ordered InAs0.5P0.5 (P-4m2, No. 115), In_{i}
functional: r²SCAN+rVV10
remark: sensitive to the k-mesh, may include the filling of a band
binding energy of one added In atom: -3.24 eV

intermetallic La2AgIn8 (P4/mmm, No. 123), In_{i}
functional: DFT (r2SCAN)
binding energy of one added In atom: -0.12 eV
volume that one added In atom takes up: 24.4 Å³
change of the cell's net moment with one In atom added: 0.00 μB

In2Se2S (I4_1md, No. 109), In_{i}
functional: r²SCAN+rVV10
remark: may include the filling of a band
binding energy of one added In atom: -0.82 eV